Within r2SCAN-D4/SMD//B3LYP-D4, the Si-N bond-breaking reaction in wet etching of silicon nitride by aqueous HF plus H3O⁺ (cluster model Si(NH2)(OH)2-NHSiH3) (3 further explicit waters, etchant at 1 mol/L, its parts already together, associative path) (remark: this method missed its lab check; the change with temperature is unreliable; probably overstates the barrier, as another protonated group would leave first; rough, as its top isn't a saddle; ωB97M-V's Si-N barriers are far below those from measured etch rates) is found to have a log10 of the per-bond transition state theory rate in s⁻¹ at 80 °C with 1 M preformed etchant complex of 9.8.
the aqueous oxidation of the Ge-H bond of GeH3-H by peracetic acid with HF (3 further explicit waters, etchant at 1 mol/L, its parts already together, one-step oxidation) was studied in r2SCAN-D4/SMD//B3LYP-D4 (remark: this method missed its lab check; the change with temperature is unreliable; B3LYP-D4 and ωB97M-V disagree, so the saddle may be misplaced; ωB97M-V's barriers for Ge and SiGe are far above those from measured etch rates), where its log10 of the per-bond transition state theory rate in s⁻¹ at 80 °C with 1 M preformed etchant complex equals 1.4.